Computed values

The (001) surface of MgGeAs2 (space group I-42d) was studied in r²SCAN, where its surface energy equals 0.81 J/m2.

a cubic Laves phase LaOs2(111) slab was studied in r²SCAN, where its surface energy equals 1.33 J/m2.

a Li3PdSr(001) slab (space group No. 11) was studied in r²SCAN, where its surface energy equals 0.38 J/m2.

Within r²SCAN, the (102) surface of Mn5B3 (space group I4/mcm) is found to have a surface energy of 2.36 J/m2.

Within r²SCAN, the (110) surface of Ti3GeO8 (space group C222) is found to have a surface energy of 1.02 J/m2.

Within r²SCAN, a L21 AlFe2Mn(111) slab is found to have a surface energy of 2.23 J/m2.

a Co4Fe3Ge(100) slab (space group No. 123) was studied in r²SCAN, where its surface energy equals 2.33 J/m2.

The (10-1) surface of Nd5Co2O12 (space group C2/m) was studied in r²SCAN, where its surface energy equals 1.26 J/m2.